monoclinic HfO2 in P2_1/c, pair made of a tungsten-for-hafnium substitution and an interstitial hydrogen atom, most favourable atomic arrangement for each defect charge | HSE06 (remark: the supercell may bias an open shell's anisotropy; not checked against measurements) | lowest eigenvalue of the elastic dipole tensor in charge state -1, with the Fermi level at the VBM (positive for lattice expansion) -1.3 eV | intermediate principal value of the elastic dipole tensor (positive = expansive) for charge state -1, Fermi level at the VBM 1.8 eV | largest principal elastic dipole component, q = -1, Fermi level referenced to and set at the VBM (positive sign for lattice dilation) 7.9 eV
4H-SiC, interstitial aluminum atom, ground-state configuration along the migration path | PBEsol (remark: not checked against measurements) | lowest eigenvalue of the elastic dipole tensor in charge state +3, with the Fermi level at the VBM (positive for lattice expansion) 6.9 eV | intermediate principal value of the elastic dipole tensor (positive = expansive) for charge state +3, Fermi level at the VBM 21.1 eV | largest principal elastic dipole component, q = +3, Fermi level referenced to and set at the VBM (positive sign for lattice dilation) 21.1 eV